First-principles data

Q: What does PET-OMat-S (machine-learned potential) give for HfNiSi<sub>4</sub>Ti<sub>2</sub> (space group Pm)?
A: The bulk modulus B is 116 GPa.